Calculated properties

Compound	Symmetry	System	Theory	Remark	Result
RbSrCl2Br	P4/mbm	-	PBEsol+D3(BJ)	-	calculated band gap 4.5 eV
trigonal ZrTa2SiC4	P3m1	Zr-site Y, substituted fraction x = 1/4	DFT (PBEsol)	-	density of states within about 0.4 eV of the Fermi level 0.423 states/eV per atom
tetragonal Ti5IrGa2	I4/mmm	neutral Ir antisite on the Ga site, 32 atoms per supercell	r2SCAN meta-GGA	-	density of states within about 0.4 eV of the Fermi level 0.826 states/eV per atom
trigonal CsScMo2O8	P-3m1	Mo-site vanadium, substituted fraction x = 1/6	r2SCAN meta-GGA	-	net spin moment of the cell 1 μB; largest spin moment on one atom 0.423 μB
orthorhombic W2MoCo3	Pmm2	(110)-oriented surface, film 6.4 angstroms in thickness	HSE06 hybrid DFT	-	calculated band gap 0.0 eV
orthorhombic RuWO5	Pmma	-	N12	-	density of states within about 0.4 eV of the Fermi level 0.270 states/eV per atom
cubic SrTiO3	Pm-3m	Ti-site Au, doped with 12.5% gold	DFT (PBEsol)	doubtful	net spin moment of the cell 0.407 μB; largest spin moment on one atom 0.181 μB
monoclinic La2TaNbO8	Cm	-	r2SCAN meta-GGA	-	volume 14 Å³/atom
MgHgTe2	C2/c	-	r²SCAN+SOC	-	formation energy -0.6 eV/atom
cubic Li2PdSb	F-43m	neutral Li antisite on the Sb site, 32-atom supercell, referenced to the pure elements	HSE06 hybrid DFT	doubtful: it includes the strain energy of another functional's geometry	formation energy 1.6 eV
tetragonal Ti2Ir	I4/mmm	neutral vacancy on the Ti sublattice, 27 atoms per supercell	MS-PBEl	-	density of states within about 0.4 eV of the Fermi level 0.794 states/eV per atom
ZrCuGa	Imm2	neutral Cu vacancy, 24-atom cell	DFT (PBEsol)	-	density of states within about 0.4 eV of the Fermi level 0.683 states/eV per atom
CaY2As2	P4/mbm	-	HSE06 hybrid DFT	-	calculated band gap 0.0 eV
TaNb3S8	Immm	-	HSE06 hybrid DFT	-	formation energy -1.0 eV/atom
hexagonal ZrAuZn4	P6/mmm	neutral Zn antisite on the Zr site, 36 atoms per supercell	v2-sregTM	-	density of states within about 0.4 eV of the Fermi level 0.354 states/eV per atom
monoclinic Hf2CoNiSi4	Pm	-	r2SCAN meta-GGA	-	lattice constant a 5.141 Å; lattice constant b 3.823 Å; lattice constant c 6.134 Å; density 8.867 g/cm³; mean distance to the nearest neighbour 2.431 Å; mean distance from Si to its 3 nearest neighbours 2.362 Å
tetragonal MgZnO2	P-4m2	(100)-oriented surface, film 11.3 angstroms in thickness	HISS	-	electron affinity 2.8 eV
triclinic BaAs2Te2Se6	P-1	neutral vacancy on the Se sublattice (next to 2 As), 33-atom supercell, referenced to the pure elements	HSE06 hybrid DFT	doubtful: it includes the strain energy of another functional's geometry	formation energy 1.0 eV
Sr4NiO6	R-3c	neutral Ni vacancy, 44-atom cell	HSE06 hybrid DFT	-	calculated widest gap near the Fermi level 1.558 eV; calculated gap between filled and empty levels 0.470 eV; net spin moment of the cell 4 μB; largest spin moment on one atom 0.608 μB
tetragonal NbSn2	I4/mcm	(100)-oriented surface, film 10.3 angstroms in thickness	DFT (PBEsol)	-	work function 4.6 eV
rhombohedral Ba2MgAu	R3m	-	HSE06 hybrid DFT	-	density of states within about 0.2 eV of the Fermi level 0.738 states/eV per atom; mean Fermi velocity 4.401 10⁵ m/s
rhombohedral La8As3PS4	R-3m	neutral H in an interstitial position, 32-atom supercell, referenced to the pure elements	HSE06 hybrid DFT	doubtful: it includes the strain energy of another functional's geometry	formation energy 0.2 eV
tetragonal TiCuSn4	P4/mcc	-	MACE-MPA-0 (machine-learned potential)	-	lowest optical phonon at the zone centre (negative if imaginary) 53.52 cm⁻¹
triclinic Ti2PdS6	P-1	atomically thin sheet, 1-layer slab	HSE06+D3	-	electron affinity 5.1 eV
orthorhombic Ti6TaIn5	Cmmm	(010)-oriented surface, film 6.6 angstroms in thickness	HSE06 hybrid DFT	-	calculated band gap 0.0 eV
monoclinic MoReS3Te	Pm	-	HISS	-	density of states within about 0.2 eV of the Fermi level 0.440 states/eV per atom
NbAlC	P4/nmm	(110) surface, 11.1 Å film	r²SCAN+rVV10	-	density of states within about 0.2 eV of the Fermi level 0.437 states/eV per atom
AlBNP	Pmc21	-	r²SCAN+D3(BJ)	-	calculated widest gap near the Fermi level 1.030 eV; calculated gap between filled and empty levels 1.030 eV
rhombohedral MnPt3Sb8	R-3	-	r2SCAN meta-GGA	not the ground state; doubtful: it includes the strain energy of another functional's geometry	formation energy -0.4 eV/atom
monoclinic MgCu2SiS3Se	Cm	S-site Te (site 2 of 2), substituted fraction x = 1/12	B3LYP	-	calculated widest gap near the Fermi level 2.587 eV; calculated gap between filled and empty levels 2.587 eV
K2SCl6	C2/m	-	HSE06 hybrid DFT	-	formation energy -1.0 eV/atom
Ca2SF2	-	thin (11-20)-oriented layer, thickness ≈ 10 Å, indices referred to the ordered cell, Sr substituted for the outermost Ca	HSE06 hybrid DFT	-	calculated band gap 3.6 eV